DFT-r2SCAN run on orthorhombic Ir₂TiZr₂ (Immm) finished: maximum ρλ over the transport axes = 12.6 ×10⁻¹⁶ Ω m²
r²SCAN+rVV10 run on trigonal Cl₆GeInTl (P312) finished: electron mass m* in the basal (ab) plane = 1.4 m_e, electron effective mass me* along the c direction = 0.97 m_e
r²SCAN+rVV10 run on monoclinic Br₃HY (P2/c) finished: zz component of the Y electric-field-gradient tensor in its principal axis system = 4.86 ×10²¹ V/m², Y quadrupolar asymmetry parameter ηQ = 0.51, zz component of the H electric-field-gradient tensor in its principal axis system = 3.19 ×10²¹ V/m², H quadrupolar asymmetry parameter ηQ = 0.01, magnitude of the H quadrupole coupling constant = 0.221 MHz, position of the highest-frequency peak in the hydrogen NQR spectrum = 0.166 MHz
r²SCAN+rVV10 run on monoclinic AuTe₃TlU (P2₁/m) finished: calculated band gap with SOC = 0.00 eV
DFT-r2SCAN run on tetragonal Al₃Mn₂V (P4mm) finished: 3d orbital population per V atom (occupied states) = 4.0, occupied V 3d band center relative to the Fermi level = -1.93 eV, 3d orbital population per Mn atom (occupied states) = 5.8, occupied Mn 3d band center relative to the Fermi level = -2.67 eV, 3p orbital population per Al atom (occupied states) = 2.4, occupied Al 3p band center relative to the Fermi level = -3.93 eV
r²SCAN+rVV10 run on RbHg2Se2I (Cmcm) finished: V/N = 37 Å³ per atom
r²SCAN+rVV10 run on Y4SnTe3 (Cmmm) finished: 4d orbital population per Y atom (occupied states) = 2.1, occupied Y 4d band center relative to the Fermi level = -3.16 eV, 5s orbital population per Sn atom (occupied states) = 1.3, occupied Sn 5s band center relative to the Fermi level = -7.75 eV, 5p orbital population per Sn atom (occupied states) = 3.3, occupied Sn 5p band center relative to the Fermi level = -2.05 eV
DFT-r2SCAN run on tetragonal La₂Mg₁₇Ru₄ (I4̄2m) finished: zz component of the La electric-field-gradient tensor in its principal axis system = 35.7 ×10²¹ V/m², La quadrupolar asymmetry parameter ηQ = 0.42, magnitude of the La quadrupole coupling constant = 178 MHz, position of the highest-frequency peak in the lanthanum NQR spectrum = 37.5 MHz, zz component of the Ru electric-field-gradient tensor in its principal axis system = 13.0 ×10²¹ V/m², Ru quadrupolar asymmetry parameter ηQ = 0.04